Calculated properties

VTa₅ (Cmcm, orthorhombic) by r2SCAN -> absorption of a small sphere in water (400 to 700 nm) 9.4 μm²/μm³, absorption of a small sphere in water (700 to 1350 nm) 3.2 μm²/μm³
V3Ru4Ga (Pmmm) by r2SCAN -> reflectance (450 nm) 61 %, reflectance (550 nm) 62 %, reflectance (633 nm) 61 %, reflectance (650 nm) 61 %
Na2InNpCl8 (P-1) by r2SCAN+rVV10 -> theoretical band gap 1.17 eV
Zn₂ZrGe₂ (Cmcm, orthorhombic) by r2SCAN -> permittivity at 633 nm (ε1) 4.8, permittivity at 633 nm (ε2) 33
KNa2PS4 (I-42m) by r2SCAN+rVV10 -> volume 24.4 Å³ per atom
ordered V₃In₀.₅Ga₀.₅ (Pm3̄, cubic) by r2SCAN -> states at the Fermi level per eV per atom of its element (V 3d) 0.74, states at the Fermi level per eV per atom of its element (In 5s) 0.012, states at the Fermi level per eV per atom of its element (In 5p) 0.24, states at the Fermi level per eV per atom of its element (Ga 4s) 0.013, states at the Fermi level per eV per atom of its element (Ga 4p) 0.20
InSc₂S (R3m, rhombohedral) by r2SCAN -> plasma frequency 3.44 eV, rms Fermi velocity 4.56 ×10⁵ m/s, resistivity times mean free path 20.3 ×10⁻¹⁶ Ω m², lowest plasma frequency 2.31 eV, highest plasma frequency 3.88 eV, resistivity times mean free path along best axis 16.6 ×10⁻¹⁶ Ω m²
GaZnON (P1, triclinic) by r2SCAN -> nearest neighbours (Ga–N) 1.86 Å, nearest neighbours (Ga–O) 1.88 Å, nearest neighbours (Zn–N) 1.92 Å, nearest neighbours (Zn–O) 1.92 Å
NbSi (P212121) by r2SCAN -> electrons per atom (filled shells, Nb 4d) 4.4, band centre from the Fermi level (filled shells, Nb 4d) -2.41 eV, electrons per atom (filled shells, Si 3p) 2.7, band centre from the Fermi level (filled shells, Si 3p) -3.73 eV
BaAg2SnGe (P4/nmm) by r2SCAN -> reflectance (450 nm) 41 %, reflectance (550 nm) 39 %, reflectance (633 nm) 50 %, reflectance (650 nm) 51 %
SnRh₆V (P4/mmm, tetragonal) by r2SCAN -> reflectance (450 nm) 72 %, reflectance (550 nm) 73 %, reflectance (633 nm) 73 %, reflectance (650 nm) 72 %
Al₂ZnHf (P4/mmm, tetragonal) by r2SCAN -> states at Fermi level with spin-orbit coupling 0.24 per eV per atom, cohesive energy with spin-orbit coupling 4.09 eV/atom